Computed values

formula; space group; case; theory; remark; result
CoSi; P213; Co_Si-V_Si pair; RPBE; "the same calculation in r2SCAN missed its lab check on diffusion in compounds; uses lower magnetic states in which it wasn't relaxed"; effective E_f of the defect in stoichiometric material at 300 °C 2.56 eV
Rh vacancy on the Al/Rh-terminated (110) surface of CsCl-type RhAl; -; ideal bulk termination; DFT-r2SCAN; not checked against measurements; effective formation energy, measured from the perfectly stoichiometric bulk crystal at 300 °C 0.98 eV
NbSi2; P6222; Nb-Si divacancy; DFT-r2SCAN; this method missed its lab check on diffusion in compounds; effective E_f of the defect in stoichiometric material at 300 °C 4.60 eV
the V vacancy on Si/V-terminated C40 VSi2(0001); -; ideal cut; DFT-PBEsol; "not checked against measurements; uses lower magnetic states in which it wasn't relaxed; this ideal face wouldn't be stable in equilibrium"; effective formation energy, measured from the perfectly stoichiometric bulk crystal at 300 °C -0.18 eV
AlPd; P213; Al self-interstitial; DFT-r2SCAN; "not checked against measurements; its lowest form is Al on Pd's site plus Pd interstitial"; effective E_f of the defect in stoichiometric material at 300 °C 3.74 eV
AlRu; Pm-3m; Al self-interstitial; RPBE; "not checked against measurements; its lowest form is Al on Ru's site plus Ru interstitial; uses lower magnetic states in which it wasn't relaxed"; "effective E_f of the defect in stoichiometric material at 300 °C 5.05 eV; complex binding energy for Al on Ru's site and Ru interstitial (energy cost of separating the pair) 1.00 eV"
single Si adatom on the Pd/Si-terminated surface of the Fe2P-type Pd2Si(11-21) slab; -; surface atoms displaced to the lowest-energy structure found in the as-cut cell; DFT-PBEsol; "not checked against measurements; the crystal distorts easily, so it may depend on the cell"; effective formation energy, measured from the perfectly stoichiometric bulk crystal at 300 °C 0.84 eV
Al vacancy on Al/Ni-terminated D513 Ni2Al3(01-11); -; most stable bulk-truncated termination; DFT-r2SCAN; "not checked against measurements; its lowest form is Ni vacancy plus Ni on Al's site; a lower form of the defect may exist; this ideal face wouldn't be stable in equilibrium"; effective formation energy, measured from the perfectly stoichiometric bulk crystal at 300 °C 1.60 eV
Sc vacancy defect on the CrB-type ScSi(010) surface terminated by both Sc and Si atoms; -; most stable bulk-truncated termination; DFT-r2SCAN; "not checked against measurements; uses lower magnetic states in which it wasn't relaxed"; effective formation energy, measured from the perfectly stoichiometric bulk crystal at 300 °C 0.61 eV
the Ca vacancy on Ca-terminated C15 Al2Ca(111); -; top atoms shifted to the lowest form found in the cut's own cell; RPBE; "not checked against measurements; this form of the face wouldn't be stable in equilibrium"; effective formation energy, measured from the perfectly stoichiometric bulk crystal at 300 °C 0.05 eV
NiSi; Pnma; V_Ni-V_Si divacancy; DFT-r2SCAN; this method missed its lab check on diffusion in compounds; effective E_f of the defect in stoichiometric material at 300 °C 2.38 eV
Ru vacancy defect on the CsCl-type RuSi(211) surface terminated by both Ru and Si atoms; -; ideal bulk termination; DFT-PBEsol; "not checked against measurements; this ideal face wouldn't be stable in equilibrium"; effective formation energy, measured from the perfectly stoichiometric bulk crystal at 300 °C -0.45 eV
the Ni vacancy on Ni/Si-terminated L12 Ni3Si(111); -; ideal cut; DFT-PBEsol; not checked against measurements; effective formation energy, measured from the perfectly stoichiometric bulk crystal at 300 °C 0.96 eV
the La vacancy on La-terminated C15 Al2La(331); -; ideal cut, lowest-energy termination; RPBE; "not checked against measurements; this ideal face wouldn't be stable in equilibrium"; effective formation energy, measured from the perfectly stoichiometric bulk crystal at 300 °C 0.96 eV
adsorbed Ti atom on the Si termination of C54 TiSi2(111); -; ideal cut, with a the shortest axis and c the longest; DFT-r2SCAN; "not checked against measurements; uses lower magnetic states in which it wasn't relaxed; another, rearranged cut of this plane is lower"; effective formation energy, measured from the perfectly stoichiometric bulk crystal at 300 °C 1.16 eV
VAl3; I4/mmm; vanadium self-interstitial, D0_22 structure; RPBE; not checked against measurements; effective E_f of the defect in stoichiometric material at 300 °C 4.76 eV
Al vacancy on Ca-terminated I4/mmm Al4Ca(001); -; most stable bulk-truncated termination; RPBE; "not checked against measurements; uses lower magnetic states in which it wasn't relaxed; this ideal face wouldn't be stable in equilibrium"; effective formation energy, measured from the perfectly stoichiometric bulk crystal at 300 °C 1.01 eV
Cu adatom on Al/Cu-terminated θ-CuAl2(101); -; surface atoms displaced to the lowest-energy structure found in the as-cut cell; RPBE; "not checked against measurements; its lowest form is Cu on Al's site plus Al adatom; this form of the face wouldn't be stable in equilibrium"; effective formation energy, measured from the perfectly stoichiometric bulk crystal at 300 °C 0.16 eV
CoSi2; Fm-3m; Si self-interstitial; DFT-PBEsol; "not checked against measurements; its lowest form is Si on Co's site plus Co interstitial"; "effective E_f of the defect in stoichiometric material at 300 °C 1.28 eV; complex binding energy for Si on Co's site and Co interstitial (energy cost of separating the pair) -0.18 eV"
Mo5Si3; I4/mcm; missing Mo atom; RPBE; the same calculation in r2SCAN missed its lab check on diffusion in compounds; effective E_f of the defect in stoichiometric material at 300 °C 1.00 eV
WAl5; P6322; Al self-interstitial; DFT-PBEsol; not checked against measurements; effective E_f of the defect in stoichiometric material at 300 °C 4.50 eV
Si vacancy defect on the CuAl2-type Ta2Si(110) surface terminated by both Si and Ta atoms; -; most stable bulk-truncated termination; DFT-PBEsol; "not checked against measurements; its lowest form is Ta vacancy plus Ta on Si's site; this ideal face wouldn't be stable in equilibrium"; effective formation energy, measured from the perfectly stoichiometric bulk crystal at 300 °C 1.33 eV
Pt adatom on Al-terminated fluorite PtAl2(111); -; most stable bulk-truncated termination; DFT-r2SCAN; "not checked against measurements; a lower form of the defect may exist"; effective formation energy, measured from the perfectly stoichiometric bulk crystal at 300 °C 1.24 eV
Si adatom on the mixed Hf–Si termination of C49-phase HfSi2(001); -; ideal bulk termination; DFT-r2SCAN; "not checked against measurements; uses lower magnetic states in which it wasn't relaxed; this ideal face wouldn't be stable in equilibrium"; effective formation energy, measured from the perfectly stoichiometric bulk crystal at 300 °C -0.65 eV